Computed values

1. B2 Co1 Mn1 in Pmc2_1: r2SCAN+DMFT at 600 K with a fixed double counting relative change in resistivity for a tenfold reduction in the assumed scattering rate 36 %, paramagnetic DMFT electronic thermal conductivity at 600 K 11.5 W/mK